r²SCAN gives Fe5 Ge3 [Cmcm] an average Bader volume of Fe of 11.5 Å3 and an average Bader volume of Ge of 15.0 Å3.